At the optB88-vdW level, Si$_5$C$_3$ (space group P3m1) shows an average DOS within approximately ±0.4 eV of the Fermi level of 0.211 states/eV per atom. At the SG4 level, BaSrRhGe (space group R3m) shows an average DOS within approximately ±0.4 eV of the Fermi level of 0.917 states/eV per atom. At the PBEsol level, Cu substituting for Fe in Mn3FeB4 (space group Pm) (1 in 4) shows an average DOS within approximately ±0.4 eV of the Fermi level of 0.552 states/eV per atom, a spin polarisation of the electronic states near the Fermi level of -8.36 %, a net magnetic moment of the simulation cell (spin only) of 24.26 μ_B and a maximum atom-resolved spin moment of 1.799 μ_B. At the vdW-DF2 level, a neutral V$_\text{Ga}$ center (site 3 of 4) in Ga$_7$Al$_3$ (space group P$\bar{1}$) (30-atom cell) (remark: doubtful) shows an average DOS within approximately ±0.4 eV of the Fermi level of 0.354 states/eV per atom. At the SOGGA level, PtSbSe (space group P2$_1$3) shows an average DOS within approximately ±0.4 eV of the Fermi level of 0.434 states/eV per atom. At the HSE12 level, a neutral Se$_\text{Ni}$ center (4-fold site) in PdNi$_5$Se$_8$ (space group I$\bar{4}$m2) (28-atom cell) shows an average DOS within approximately ±0.4 eV of the Fermi level of 0.341 states/eV per atom. At the r2SCAN level, Ti$_5$AlSn$_2$ (space group I4/mcm) shows an average DOS within approximately ±0.4 eV of the Fermi level of 1.036 states/eV per atom. According to HSE06, a Cr$_\text{Zr}$ center in Zr$_2$Si (space group I4/mcm) (6.25% Cr) has an average DOS within approximately ±0.4 eV of the Fermi level of 0.404 states/eV per atom, a spin polarisation of the electronic states near the Fermi level of 9.94 %, a net magnetic moment of the simulation cell (spin only) of 1.314 μ_B and a maximum atom-resolved spin moment of 3.664 μ_B. According to r²SCAN+SOC, a neutral Ru-on-Sc antisite in ScTaRuIr (space group F-43m) (32-atom cell) has an average DOS within approximately ±0.4 eV of the Fermi level of 0.644 states/eV per atom. According to r²SCAN+rVV10, Ni$_2$Al$_9$ (space group P2$_1$/c) has an average DOS within approximately ±0.4 eV of the Fermi level of 0.312 states/eV per atom. At the r²SCAN+rVV10 level, Nb$_3$WCo$_2$ (space group P4/mmm) shows an average DOS within approximately ±0.4 eV of the Fermi level of 0.613 states/eV per atom, a spin polarisation of the electronic states near the Fermi level of 34.18 % and a maximum atom-resolved spin moment of 1.675 μ_B. At the PBEsol level, an O$_\text{N}$ center (next to 1 Hf and 5 Ti) in HfZr$_2$Ti$_5$N$_4$ (space group Pmm2) (1 in 12) shows an average DOS within approximately ±0.4 eV of the Fermi level of 0.533 states/eV per atom.